DFT results

| Compound | Symmetry | Functional | Remark | Energy of mixing from CsSnI3 and CsPbI3 in the Pm-3m structure [meV/atom] |
|---|---|---|---|---|
| cesium tin lead iodide (Cs4SnPb3I12) | Im-3m | PET-MAD-S 1.6 (machine-learned potential) | doubtful: the cell and its end members may not have kept one structure | 1.363 |